First-principles data

[DFT (PBEsol)] GePtSiTi (Pm): ΔEf = -0.58 eV/atom